With PBEsol on r²SCAN geometries, we obtain for a Sc-for-Ir substitution (Sc(Ir)) in IrO2 (iridium oxide) (space group #136) (remark: not checked against measurements) a Sc impurity formation energy, referenced to bulk Sc and bulk Ir of -6.50 eV.
Calculations on a K-for-Si substitution (K(Si)) in RuSi (ruthenium monosilicide) (space group #221) (chemical-potential range limited by precipitation of the pure elements or by vacancies forming spontaneously, without other compounds as competing phases) with optB86b-vdW on r²SCAN geometries (remark: not checked against measurements; may not be converged with the cell's size) yield a solution energy of K under Ru-rich conditions, relative to bulk K of 3.79 eV and a solution energy of K under Si-rich conditions, relative to bulk K of 4.39 eV.
Calculations on a freestanding (101) thin film (t = 1.66 nm) of IrSi (iridium monosilicide) (space group #62) (atomic layers: 24, termination: Ir on Si (both faces), unrelaxed first interlayer spacing: 0.21 Å, temperature: 300 K, current direction: [10-1]) with PBEsol on rescaled r²SCAN geometries (remark: not checked against measurements; functionals differ widely on its moments) yield a ballistic conductance normalised to width of 4.95 G₀/nm, a G_ballistic/A of 0.231 ×10¹⁵ S/m², a ratio of ballistic conductance per cross-sectional area to that of the bulk of 0.852 and a σ/σ_bulk in the constant relaxation time approximation with τ = τ_bulk of 0.677.
Calculations on Zn2SnO4 (P4122) with Cl on 1.56% of the O sites (7.7×10²⁰ cm⁻³) (periodic array of neutral dopants, site beside 3 Zn and 1 Sn, at the undoped r2SCAN lattice, no spin-orbit coupling) with TASK on r²SCAN geometries (remark: not checked against measurements) yield a band velocity at the Fermi surface normalized to the undoped band's (corrected for the dopant array's band folding) of 0.99, a spectral weight retained by the unfolded band at EF of 98 %, a Cl character of the band at the Fermi surface of 1.1 % and a wavefunction weight of the undoped band on the replaced atom at kF of 0.8 %.